a-InGaZnO (In:Ga:Zn = 2:3:1), O atom (bonded to 1 In and 2 Ga; 2.95 Å from the defect) at interstitial H (charge -1; as a hydroxyl; nearest metals Zn at 2.5 Å, Ga at 2.6 Å, In at 2.8 Å, In at 2.9 Å and In at 3.0 Å) / HSE06 on r2SCAN geometries (remark: such values missed their lab check; a learned potential made the glass; metals trap two of the electrons, and in HSE06 such forms are almost never as stable as charge +1; includes a lasting rearrangement of the glass) / quadrupole coupling C_Q of ¹⁷O 5.12 MHz
a-InGaZnO4 (cooling rate 3 K/ps), O atom (bonded to 3 In and 1 Zn at 1.99 to 2.21 Å), pristine, quenched model 2 / r2SCAN (remark: such values missed their lab check; a learned potential made the glass) / quadrupole coupling C_Q of ¹⁷O -1.80 MHz / field-gradient asymmetry η 0.89
indium zinc oxide (amorphous, 1 In per 3 Zn), O atom (bonded to 1 In and 3 Zn at 2.01 to 2.16 Å), pristine, quenched model 1 / r2SCAN with semicore states (remark: such values missed their lab check; a learned potential made the glass) / quadrupole coupling C_Q of ¹⁷O 1.99 MHz
amorphous-phase Ga2O3, O atom (bonded to 3 Ga at 1.83 to 2.19 Å) (the lower in coupling of 2 such), pristine, quenched model 3 / LAK on r2SCAN geometries (remark: such values missed their lab check; a learned potential made the glass) / quadrupole coupling C_Q of ¹⁷O 4.11 MHz
a-InGaZnO (In:Ga:Zn = 1:1:4), O atom (bonded to 1 In, 1 Ga and 1 Zn; 3.94 Å from the defect) at an O vacancy (charge 0; the missing O was bonded to 1 In, 1 Ga and 1 Zn; nearest metals Ga at 1.4 Å, Zn at 1.5 Å, In at 2.8 Å, Ga at 3.3 Å and Zn at 3.5 Å) / LAK on r2SCAN geometries (remark: such values missed their lab check; a learned potential made the glass) / quadrupole coupling C_Q of ¹⁷O 4.81 MHz
a-InGaZnO (In:Ga:Zn = 2:1:1), O atom (bonded to 2 In and 2 Zn; 3.26 Å from the defect) at interstitial H (charge +1; as a hydroxyl; nearest metals Zn at 2.3 Å, Ga at 2.4 Å, Zn at 2.9 Å, Zn at 3.0 Å and In at 3.0 Å) / HSE06 on r2SCAN geometries (remark: such values missed their lab check; a learned potential made the glass; the structure isn't a minimum in HSE06) / quadrupole coupling C_Q of ¹⁷O -1.34 MHz
a-InGaZnO (In:Ga:Zn = 1:3:2), O atom (bonded to 2 In, 1 Ga and 1 Zn; to 1 In, 1 Ga and 1 Zn without the defect; 3.44 Å from the defect) at interstitial H (charge -1; as a hydroxyl; nearest metals Ga at 2.4 Å, Zn at 2.5 Å, In at 3.1 Å, Ga at 3.4 Å and Zn at 3.7 Å) / r2SCAN (remark: such values missed their lab check; a learned potential made the glass; it may ionize in a larger cell; metals trap two of the electrons, and in HSE06 such forms are almost never as stable as charge +1) / quadrupole coupling C_Q of ¹⁷O -1.92 MHz / field-gradient asymmetry η 0.61
a-InGaZnO (In:Ga:Zn = 2:1:2), O atom (bonded to 2 In and 2 Zn; 3.11 Å from the defect) at an O vacancy (charge 0; the missing O was bonded to 2 In and 2 Zn; nearest metals Zn at 1.8 Å, In at 1.9 Å, Zn at 2.2 Å, In at 2.5 Å and In at 2.9 Å) / LAK on r2SCAN geometries (remark: such values missed their lab check; a learned potential made the glass; it may ionize in a larger cell) / quadrupole coupling C_Q of ¹⁷O -2.03 MHz
a-InGaZnO (In:Ga:Zn = 10:1:1), O atom (bonded to 3 In; 3.79 Å from the defect) at interstitial H (charge -1; as H on metal; nearest metals In at 1.8 Å, In at 2.7 Å, In at 2.7 Å, In at 3.1 Å and In at 3.1 Å) / r2SCAN (remark: such values missed their lab check; a learned potential made the glass; usually not the lowest form at this charge) / quadrupole coupling C_Q of ¹⁷O 4.88 MHz / field-gradient asymmetry η 0.44
indium gallium oxide (amorphous, 1 In per 5 Ga), O atom (bonded to 3 Ga at 1.78 to 1.99 Å), pristine, quenched model 2 / r2SCAN with semicore states (remark: such values missed their lab check; a learned potential made the glass) / quadrupole coupling C_Q of ¹⁷O 5.89 MHz
a-InGaZnO (In:Ga:Zn = 5:1:6), O atom (bonded to 2 In, 1 Ga and 1 Zn; to 1 In, 1 Ga and 1 Zn without the defect; 3.65 Å from the defect) at an O vacancy holding one H (charge -1; as H on metal; the missing O was bonded to 1 In, 1 Ga and 1 Zn; nearest metals Ga at 1.6 Å, In at 2.2 Å, Zn at 2.9 Å, In at 3.3 Å and In at 3.5 Å) / HSE06 on r2SCAN geometries (remark: such values missed their lab check; a learned potential made the glass; it may ionize in a larger cell; metals trap two of the electrons, and in HSE06 such forms are almost never as stable as charge +1) / quadrupole coupling C_Q of ¹⁷O 4.01 MHz
a-InGaZnO (In:Ga:Zn = 3:1:2), O atom (bonded to 3 In; 3.12 Å from the defect) at an O vacancy (charge 0; the missing O was bonded to 2 In and 1 Ga; nearest metals In at 1.7 Å, In at 1.9 Å, Ga at 2.3 Å, In at 3.3 Å and In at 3.7 Å) / HSE06 on r2SCAN geometries (remark: such values missed their lab check; a learned potential made the glass; it may ionize in a larger cell) / quadrupole coupling C_Q of ¹⁷O 6.55 MHz